Computed values

Crystal & Symmetry & Case & Method & Remark & Minimum Ni–Ni distance at maximum stress among atoms that are neighbors in the unstrained crystal [Å] & Longest Ni–Ni bond length at peak stress (bonds as defined in the unstrained crystal) [Å] & Shortest Ni–Si bond length at peak stress among bonds present in the unstrained crystal [Å] & Length of the longest original Ni–Si bond at the stress maximum [Å] \\
\hline
trinickel silicide & Pm$\bar{3}$m & L12-ordered, fully relaxed [100] tensile test & r²SCAN & run without spin, though a magnetic state lies lower at the highest stress; past the first instability in r2SCAN & 2.32 & 2.79 & 2.32 & 2.79 \\